DFT results

Task: estimate the r2SCAN+rVV10 result for K4La3CeS8 (R-3m, rhombohedral).
Answer: magnetic moment 0.1 μB/atom

Task: estimate the r2SCAN+rVV10 result for NiPSe4 (C2/m, monoclinic).
Answer: magnetic moment 0.0 μB/atom

Task: estimate the r2SCAN+rVV10 result for KGdSe2 (R-3m, rhombohedral).
Answer: magnetic moment 0.0 μB/atom

Q: What does r²SCAN give for Sr3Ir7Zn2 (R-3m)?
A: The magnetic moment is 0.1 μB/atom.

Q: What does r2SCAN+U+rVV10 give for Rb2TlTiI6 (P-1, triclinic)?
A: The magnetic moment is 0.0 μB/atom.

Q: What does r2SCAN+rVV10 give for CoSc6Te5 (C2/m)?
A: The magnetic moment is 0.0 μB/atom.

Task: estimate the r²SCAN result for VMn2Pd5 (Pbam, orthorhombic).
Answer: magnetic moment 0.8 μB/atom

Task: estimate the r2SCAN+U+rVV10 result for CsTiGeI6 (C2).
Answer: magnetic moment 0.1 μB/atom

Task: estimate the r²SCAN result for Ba2Ag (C2/m, monoclinic).
Answer: magnetic moment 0.1 μB/atom

Q: What does r2SCAN+U give for AcCrO4 (I41/amd, tetragonal)?
A: The magnetic moment is 0.0 μB/atom.

Q: What does r²SCAN give for ScMn4Si2 (P42/mnm)?
A: The magnetic moment is 0.0 μB/atom.

Task: estimate the r2SCAN+rVV10 result for PbUBr6 (C2/c, monoclinic).
Answer: magnetic moment 0.2 μB/atom